First-principles data

GaAs, As_i, net magnetization 1 μB (q = 0), 0 μB (q = -1), metastable geometry for q = 0 / HISS / mass-weighted displacement ΔQ between charge states 0 and -1: 8.59 amu^½ Å / largest atomic displacement between the 0 and -1 charge states: 0.43 Å
clean (110) surface of copper, surface Cu atom (bonded to 7 Cu, and to Cl of the adsorbate; 0.1 Å above the adsorbate-free surface's top heavy atom; one of 2 alike) beside the adsorbed product of the step MoO2Cl2 → MoO2Cl* + Cl*, θ = 0.93 nm⁻² / r2SCAN+rVV10 (remark: not fully relaxed in its magnetic state; the product may have lower forms) / lower end of the Cu–Cu bond-length range: 2.48 Å / maximum bond distance r_max(Cu–Cu): 2.57 Å / Cu–Cl bond length to the adsorbate: 2.24 Å
aqueous-phase HF2⁻-induced Zn–O cleavage of Zn(OH)(H2O)2–OSn(OH)3 (a cluster representing an oxide of In, Ga, Zn or Sn, such as IGZO or ITO), 3 additional explicit water molecules, 1 M etchant, pathway in which the metal first binds the incoming group / r2SCAN-D4/SMD//B3LYP-D4 (remark: this method missed its lab check; the change with temperature is unreliable; the metal has fewer neighbors than in many solids, so may react far more easily than its film; the metal may hold too few waters; ωB97M-V's barriers on metals are below measured ones; forms with a further bridge, which can be much lower, were left out) / log10(k_Eyring/s⁻¹) per bond at 80 °C with 1 mol/L etchant: 7.2
InGaZnO4, O knock-on, layered, Ga/Zn-ordered structure, axes b < a < c, bonded to 3 In and 1 Zn, 182-atom cell at 0 K, kicked about 3° off [001], 60° from pointing at a bonded neighbour, on a line that passes 1.7 Å from the Zn atom 4.1 Å ahead, one trajectory after a recoil of 14.3 eV / r2SCAN molecular dynamics (remark: may be off, as a trajectory didn't conserve energy well) / E_kin of the PKA at 27.4 fs: 2.43 eV / E_kin of the PKA at 42.39 fs: 0.34 eV / E_kin of the PKA at 63.83 fs: 0.01 eV / E_kin of the PKA at 92.93 fs: 0.02 eV / E_kin of the PKA at 141.68 fs: 0.06 eV / E_kin of the PKA at 209.18 fs: 0.02 eV